{"formula": "PbRuO3", "sg": "Pnma", "case": "at 6 GPa", "xc": "r2SCAN", "total magnetic moment per atom [μB per atom]": 0.39}
{"formula": "As2InSe4Cl", "sg": "C2/m", "xc": "PBEsol", "V/N [A^3/atom]": 24.1}
{"formula": "Zn5CdSiO8", "sg": "Immm, No. 71", "xc": "MACE-MPA-0 (machine-learned potential)", "isotropic shear modulus μ (Hill approximation) [GPa]": 40.26, "aggregate Young's modulus Y (VRH) [GPa]": 110.7, "isotropic Poisson ratio (VRH)": 0.375, "polycrystalline longitudinal elastic wave velocity vl [km s⁻¹]": 5.801, "S-wave velocity of the polycrystalline material [km s⁻¹]": 2.595, "elastic-constant Debye temperature TD [K]": 391.6}
{"formula": "V2PtAuNi8", "sg": "P-4m2, No. 115", "xc": "MACE-MPA-0 (machine-learned potential)", "isotropic shear modulus μ (Hill approximation) [GPa]": 94.25, "aggregate Young's modulus Y (VRH) [GPa]": 247.6, "elastic stiffness constant C11 [GPa]": 357.7, "elastic stiffness constant C12 [GPa]": 145.8, "elastic stiffness constant C13 [GPa]": 165.8, "elastic stiffness constant C33 [GPa]": 325.1}
{"formula": "Sc3ZrPd2", "sg": "P4/mmm", "xc": "PBEsol", "ΔHf [eV/atom]": -0.59}
{"formula": "Pt3Ni3Cd2", "sg": "Pmmm, No. 47", "case": "ferromagnetic", "xc": "HSE06", "total magnetic moment per atom [μB per atom]": 0.35}
{"formula": "C16H11BrO", "sg": "P21/c", "xc": "LDA", "calculated lowest direct band-gap energy E_dir [eV]": 1.968}
{"formula": "Ti2TaNbCo4Al4", "sg": "Cm, No. 8", "xc": "mBEEF", "density of states within about 0.4 eV of the Fermi energy [states/eV per atom]": 0.612}
{"formula": "AgCdHgBSe4", "sg": "I-4, No. 82", "case": "+3% strain along the [100] axis, no transverse cell relaxation", "xc": "r2SCAN", "E(ε) − E(0) [meV atom⁻¹]": 5.090, "uniaxial tensile stress (negative in compression) [GPa]": 2.280}
{"formula": "NiAgCu6", "sg": "P2/m", "xc": "PBEsol", "ΔHf [eV/atom]": 0.06}
{"formula": "Pr2CuN3", "sg": "Immm, No. 71", "xc": "PBEsol", "ρ_calc [g/cc]": 8.290, "average distance from each atom to its closest neighbor [Å]": 2.075, "cell length a [Å]": 3.344, "unit-cell edge length b [Å]": 3.802, "unit-cell parameter c [Å]": 12.21, "mean Pr-site bond distance (CN = 7) [Å]": 2.478}
{"formula": "ZrSn3Se6Te2", "sg": "P3m1, No. 156", "xc": "rev-vdW-DF2", "density of states within about 0.4 eV of the Fermi energy [states/eV per atom]": 0.312}